## tetragonal tungsten monophosphide (WP) (I4$_1$md, No. 109)
r2SCAN-L results
D(E) averaged from about 0.2 eV below to about 0.2 eV above E$_F$: 0.543 states/eV per atom
average electron speed at the Fermi level: 4.601 10⁵ m/s
E − E(Pnma): 9.65 meV per atom

## tetragonal CdSnSe$_2$ (P4/mmm, No. 123)
PBEsol+D3(BJ) results
D(E) averaged from about 0.2 eV below to about 0.2 eV above E$_F$: 0.201 states/eV per atom

## tetragonal ZrCoNiSi$_2$ (I$\bar{4}$m2, No. 119), +2% strain along the [001] axis, no transverse cell relaxation
DFT-HSE06 results
D(E) averaged from about 0.2 eV below to about 0.2 eV above E$_F$: 0.245 states/eV per atom
spin polarization near the Fermi level: 14.85 %
largest local magnetic moment (spin contribution): 1.552 Bohr magnetons
E$_{strained}$ − E$_{unstrained}$: 4.777 meV per atom
σ (uniaxial, tension positive): 5.505 GPa

## orthorhombic Ta$_2$WGe$_2$Si$_4$ (C222, No. 21)
r2SCAN+SOC results
D(E) averaged from about 0.2 eV below to about 0.2 eV above E$_F$: 0.204 states/eV per atom

## V3Al (P4/mmm), -0.8% biaxial strain in the (100) plane
r2SCAN-L results
D(E) averaged from about 0.2 eV below to about 0.2 eV above E$_F$: 0.787 states/eV per atom
average electron speed at the Fermi level: 2.593 10⁵ m/s
E$_{strained}$ − E$_{unstrained}$: 1.613 meV per atom
direction-averaged in-plane stress σ$_{ip}$ (positive for tension): -2.082 GPa

## tetragonal Y$_4$RuAg$_3$ (P4/mmm, No. 123)
DFT (LDA) results
D(E) averaged from about 0.2 eV below to about 0.2 eV above E$_F$: 0.720 states/eV per atom

## Ni2Te (Cmcm), +0.5% biaxial strain in the (010) plane
r2SCAN+rVV10 results
D(E) averaged from about 0.2 eV below to about 0.2 eV above E$_F$: 1.065 states/eV per atom
E$_{strained}$ − E$_{unstrained}$: 0.284 meV per atom
direction-averaged in-plane stress σ$_{ip}$ (positive for tension): 0.452 GPa

## trigonal MgCd$_2$Sb$_2$ (P$\bar{3}$m1, No. 164)
DFT-HSE06 results
D(E) averaged from about 0.2 eV below to about 0.2 eV above E$_F$: 0.115 states/eV per atom

## CrB-type VB (Cmcm), -2.4% uniaxial strain along [010], other dimensions held
DFT-HSE06 results
D(E) averaged from about 0.2 eV below to about 0.2 eV above E$_F$: 0.199 states/eV per atom
average electron speed at the Fermi level: 4.744 10⁵ m/s
E$_{strained}$ − E$_{unstrained}$: 12.29 meV per atom
σ (uniaxial, tension positive): -19.28 GPa

## Hf2TaSe4Te2 (P3m1), +1% uniaxial strain along [1-100], other dimensions held
v2-sregTM results
D(E) averaged from about 0.2 eV below to about 0.2 eV above E$_F$: 0.376 states/eV per atom

## orthorhombic nickel ditelluride (NiTe$_2$) (Pnnm, No. 58)
DFT-r2SCAN results
D(E) averaged from about 0.2 eV below to about 0.2 eV above E$_F$: 0.587 states/eV per atom

## Heusler NbRu$_2$Al, uniaxially strained by -0.8% along [001]
rMS-RPBEl results
D(E) averaged from about 0.2 eV below to about 0.2 eV above E$_F$: 0.054 states/eV per atom
E$_{strained}$ − E$_{unstrained}$: 1.127 meV per atom
σ (uniaxial, tension positive): -2.900 GPa

## tetragonal Ba$_4$CoCuAg$_2$N$_2$ (I4/mmm, No. 139)
DFT-HSE06 results
D(E) averaged from about 0.2 eV below to about 0.2 eV above E$_F$: 0.404 states/eV per atom

## hexagonal SrLiSi (P6$_3$/mmc, No. 194)
r2SCAN+SOC results
remark: doubtful
D(E) averaged from about 0.2 eV below to about 0.2 eV above E$_F$: 1.095 states/eV per atom

## tetragonal TaNb$_3$Se$_2$ (P4mm, No. 99)
vdW-DF3-opt2 results
D(E) averaged from about 0.2 eV below to about 0.2 eV above E$_F$: 0.624 states/eV per atom

## orthorhombic Ti$_3$NbC$_2$N$_2$ (Pmm2, No. 25)
DFT-PBEsol results
D(E) averaged from about 0.2 eV below to about 0.2 eV above E$_F$: 0.683 states/eV per atom
spin polarization near the Fermi level: 12.63 %
largest local magnetic moment (spin contribution): 0.164 Bohr magnetons